First-principles data

Task: estimate the r2SCAN result for cleavage through a sheet of In on Ru sites in the (0001) plane of Ru (space group P63/mmc) (3.95 In per nm² or 1 per 4 primitive cells of the plane, neutral cell, cut between atomic planes 2.13 Å apart) (remark: r2SCAN probably overstates the clean faces' magnetism).
Answer: unrelaxed separation energy at an opening displacement of 2.2 Å 4.335 J m-2 and ideal work of separation (rigid, fully separated) 4.733 J m-2